Simulation summary

When 3C-SiC (100) with a Ca overlayer is calculated with r2SCAN with HSE06 band edges (remark: this method failed its lab check), the n-SBH is 0.51 eV and the p-SBH is 1.71 eV. We ran r2SCAN with hybrid band edges on a-Si0.8Ti0.2O2 on a 4H-SiC substrate (remark: a learned potential made the glass; this method failed a lab check: barrier for electrons) and found that its conduction-band offset ΔE_c (Si0.8Ti0.2O2 relative to 4H-SiC) is 1.636 eV.